According to HSE12s, the (010) surface of PbCd2SeTe2 (Cm) (9.0 Å film) has a theoretical min. direct gap of 2.079 eV.
At the PET-OMAD-S (machine-learned potential) level, the (100) surface of Pd4Au4Bi (I4/mmm) (8.7 Å film) shows a surface energy of 1.39 J/m².
At the r2SCAN+D3(BJ)-ATM level, the ordered In0.5Al0.5P0.75As0.25(11-20) surface (P3m1, #156) (t_film = 10.1 Å) shows a VBM depth below vacuum of 5.64 eV.
At the DFT (r2SCAN) level, neutral antisite zinc on the silicon sublattice (8-fold site) in Sc2Pt4ZnSi3 (P-4m2, #115) (calculated in a cell of 30 atoms) shows an average outward breathing displacement of the defect's nearest neighbours of 0.043 angstrom and a largest atomic shift in the host crystal of 0.115 angstrom.
According to HISS, HfCo4Ge6 (I-42m, #121) has a theoretical bandgap energy of 0.00 eV.
According to HSE06+D3, HfZrSnSe6 (R3, #146) has a theoretical min. direct gap of 1.372 eV.
At the DFT (LDA) level, layered perovskite Sr2RuO4 (I4/mmm) shows a N(E) within ~0.4 eV of E_F of 0.472 states/eV per atom.
At the DFT (r2SCAN) level, VCo4Ga3 (I4/mmm, #139) (remark: without LO-TO splitting) shows a highest phonon wavenumber at q = 0 (without LO–TO splitting) of 293 cm^-1.
According to rVV10+SOC, a free-standing 2D crystal of GdTe3 (Cmcm, #63) (2-layer-thick film) has a highest spin magnetic moment among all atomic sites of 6.708 μ_B and a maximum absolute site-resolved orbital moment m_orb of 0.102 μ_B.
According to DFT-PBEsol, Sc4Cu3AgO8 (R-3m, #166) has an electron band mass of 0.61 m0.
According to optB88-vdW, a neutral gold monovacancy (8-fold site) in Sr2Au3Ga4Bi (P-4m2, #115) (calculated in a cell of 30 atoms) has a N(E) within ~0.4 eV of E_F of 0.370 states/eV per atom.
According to SOGGA, the rocksalt GdBi(001) surface (t_film = 15.7 Å) has a work function Φ of 3.95 eV.
At the PET-MAD-S 1.6+D3(BJ) (machine-learned potential) level, Cu4Hg2Si2Te7S (P1) shows an E_f of -0.16 eV/atom.
According to HSE03, a neutral yttrium monovacancy (site 2 of 3) in Y5CN4 (R-3m, #166) (calculated in a cell of 30 atoms) has a N(E) within ~0.4 eV of E_F of 0.299 states/eV per atom.
According to DFT (LDA), the Sr2Ca2Mg(110) surface (I4/mmm, #139) (t_film = 14.7 Å) has a work function Φ of 2.86 eV.
According to DFT (r2SCAN), KHfBr2Cl (Cmcm, #63) has a calculated density of 4.762 g/cm³, an average nearest-neighbor distance of 2.827 angstrom, a unit cell dimension a of 8.035 angstrom, a lattice parameter b of 13.11 angstrom, a c of 5.466 angstrom and an avg. distance from Cl to its 2 NNs of 2.604 angstrom.
According to DFT (r2SCAN), the ZrVAg(101) surface (P4/nmm, #129) (t_film = 11.8 Å) has a work function Φ of 3.92 eV.
At the MACE-MPA-0 (machine-learned potential) level, ScFeCo2C (P4/mmm, #123) shows a C44 of 71.01 GPa, a polycrystalline Poisson's ratio ν (Hill average) of 0.299, a polycrystalline longitudinal sound velocity of 6.104 km/s, a polycrystalline shear wave velocity of 3.268 km/s and a Debye temperature from elastic wave velocities of 487.9 K.
According to B3PW91, an indium atom occupying a magnesium lattice site (site 2 of 2) in Mg2ZnSn5O8 (Pmm2, #25) (site fraction 1/4) has a theoretical widest band gap in the vicinity of the Fermi level of 1.404 eV and a theoretical HOMO-LUMO energy gap ΔE_HL of 0.000 eV.
At the DFT (r2SCAN) level, the (11-20) surface of InAl3PAs3 (P3m1) (4.0 Å film) shows a surface energy of 0.60 J/m².
At the DFT-PBEsol level, Sc3Sn (Pm-3m, #221) shows a N(E) within ~0.4 eV of E_F of 1.550 states/eV per atom, an isotropic shear modulus μ (Hill approximation) of 33.66 GPa, an E_Hill of 87.04 GPa, a C11 of 100.7 GPa, a C12 of 54.82 GPa and a C44 of 43.55 GPa.
According to DFT (r2SCAN), PtSbAs (P21/c, #14) has a shortest interatomic distance of 2.516 angstrom.
At the hybrid DFT (HSE06) level, LiMgCl2Br (P21/m) shows a unit cell dimension a of 6.556 angstrom, a lattice parameter b of 3.813 angstrom, a c of 9.502 angstrom, a calculated density of 2.632 g/cm³, an average nearest-neighbor distance of 2.483 angstrom and a ∠(a, c) of the conventional cell of 104.8 degrees.
According to DFT (r2SCAN), the ordered Cd0.4Zn0.6S0.4Se0.6(100) surface (Imm2, #44) (t_film = 4.0 Å) has a theoretical min. direct gap of 2.484 eV.
At the DFT (r2SCAN) level, a nickel atom occupying a cobalt lattice site in TlCoB2O6 (R-3, #148) (site fraction 1/4) (remark: doubtful: the cells may be in different spin or electronic states, so their differences needn't come from the stated change) shows a unit cell dimension a of 4.768 angstrom, a c of 15.24 angstrom and a lattice volume change on a per-atom basis of 4.740 %.
At the mBEEF level, a neutral platinum monovacancy (site 3 of 3) in Sr2Pt4AlSi3 (P-4m2, #115) (calculated in a cell of 30 atoms) shows a N(E) within ~0.4 eV of E_F of 0.424 states/eV per atom.
At the r2SCAN+SOC level, neutral antisite ruthenium on the copper sublattice in SrRuCuO5 (C2/c, #15) (32-site supercell, all Δμ = 0 relative to the elemental phases) (remark: doubtful: it includes the strain energy of another functional's geometry) shows a formation energy E_f of -1.49 eV.
At the mTASK level, SeO2 (Pmc21) shows a median photon energy hν for optical transitions of 8.726 eV.
At the hybrid DFT (HSE06) level, a bromine atom occupying an oxygen lattice site (5-fold site) in Ba4Ir2O9 (P-3m1, #164) (site fraction 1/18) (remark: doubtful: it includes the strain energy of another functional's geometry) shows an energy of substitution of 0.37 eV.
According to DFT (r2SCAN), a lead atom occupying a silver lattice site in AgAu2InSb2 (P-4m2, #115) (site fraction 1/4) has a unit cell dimension a of 4.692 angstrom, a c of 6.668 angstrom, an average distance from the dopant site to its 4 nearest neighbors of 2.966 angstrom and a lattice volume change on a per-atom basis of 2.636 %.
According to hybrid DFT (HSE06), the Ni3Ag3Sn2(11-20) surface (R-3m, #166) (t_film = 4.3 Å) has a theoretical bandgap energy of 0.00 eV.
At the DFT (r2SCAN) level, a slab model of the (001) surface of TiNiAl2 (≈12-Å-thick layer with the outermost Al substituted by Ag, indices in the ordered crystal's lattice basis) shows a N(E) within ~0.2 eV of E_F of 0.509 states/eV per atom.